At the r2SCAN+rVV10 level, a substitutional I impurity at the As site in cubic ordered AlSb0.75As0.25 (space group P-43m) (an ordered alloy) shows a distance between I and its nearest neighbor Al in the +1 charge state of 2.85 Å, an off-center displacement of I (charge state +1) of 0.03 Å, a distance between I and its nearest neighbor Al in the 0 charge state of 2.84 Å and an off-center displacement of I (charge state 0) of 0.05 Å.